Simulation summary

Task: estimate the LAK on r2SCAN geometries result for a Ga atom (with a share of the trapped electrons; neighbours O at 1.88, 1.90, 2.05 and 2.16 Å; nearest metal Zn at 2.91 Å; 1.86 Å from the defect) at an O vacancy (charge 0; the missing O was bonded to 1 In, 1 Ga and 1 Zn; nearest metals Zn at 1.6 Å, Ga at 1.9 Å, In at 1.9 Å, Ga at 2.6 Å and Ga at 3.0 Å) in amorphous InGaZnO₄ (remark: such values missed their lab check; a learned potential made the glass).
Answer: quadrupole coupling C_Q of ⁷¹Ga -17.6 MHz and field-gradient asymmetry η 0.13